Within PBEsol + Boltzmann transport with a constant mean free path, Lu3Os (#62) (at the r2SCAN equilibrium geometry, lattice constants ordered c < a < b) (remark: the same calculation in r2SCAN missed its lab check) is found to have an apparent charge-carrier density from the modulus of the mean Hall constant at 295 K of 0.962 ×10²² cm⁻³ and a Hall-effect mobility at 295 K per nm of carrier mean free path of 2.00 cm²/Vs.

Within DFT-r2SCAN, an O atom (bonded to 2 In and 1 Ga; to 2 In and 2 Ga without the defect; 3.17 Å from the defect) at an O vacancy (charge +2; the missing O was bonded to 1 In, 1 Ga and 1 Zn; nearest metals In at 2.1 Å, Zn at 2.2 Å, Ga at 2.4 Å, Zn at 2.9 Å and Zn at 3.0 Å) in glassy InGaZnO4 (remark: such values missed their lab check; a learned potential made the glass) is found to have a ¹⁷O quadrupole coupling constant (C_Q) of -2.91 MHz and a quadrupole asymmetry parameter η of 0.74.

Within DFT-HSE06, monoclinic P21/c ZrO2 doped with 6.25% Sn on the cation sites (cell and ions relaxed to zero stress, single Zr30Sn2O64 SQS cell) (remark: not checked against measurements) is found to have a theoretical energy gap (counting any defect levels) of 5.14 eV.

The reaction Ti-O + H2 → Ti-H + H-O of one molecule with one Ti-O bond in TiO2 with an amorphous structure (lowest obtained in a survey of bonds of the same type) was studied in PBE0-D3(BJ) on r2SCAN+rVV10 geometries (remark: the same calculation in r2SCAN+rVV10 missed its lab check on reaction energies; a learned potential made the glass; the search is unsure in glasses with a metal; reducing the cations instead may be far more favourable; the attacked bond doesn't fully break), where its reaction energy relative to the gas-phase molecule and the pristine glass (negative = exothermic) equals 0.41 eV.